Computed values

| Crystal | Space group | Case | Functional | Remark | Result |
|---|---|---|---|---|---|
| InNb$_3$N$_4$ | No. 221 | wavelength: 800, thickness: 10 | PBEsol, for the best-conducting or the mean polarisation | above a zero of ε1 at 2.87 eV that is too damped to count | energy of the lowest plasmon for the best-conducting or the mean polarisation 13.80 eV |
| GaAlP$_2$ | No. 115 | - | DFT (r2SCAN) | - | lattice thermal conductivity in its best direction at 300 K by the Boltzmann equation in r2SCAN 57.20 W/(m K) |
| Zr$_3$ZnS | No. 63 | - | linear response in PBEsol | - | electron-phonon coupling λ 0.66 |
| Ba$_2$NiTeO$_6$ | No. 225 | - | r²SCAN+U | - | density 6.91 g/cm³; energy above competing phases 6 meV/atom |